Compound  Space group  Theory  ⟨ε∞⟩  Directionally averaged long-wavelength refractive index
orthorhombic Rb₂Ag₂TiSe₄  #21  PBEsol  5.735  2.395